Computed values

We ran SevenNet-0+D3(BJ) (machine-learned potential) on a La2 O2 Se1(11-20) slab in P-3m1, trigonal (film thickness 8.1 Å) and found that its surface energy per unit area is 0.99 J/m^2.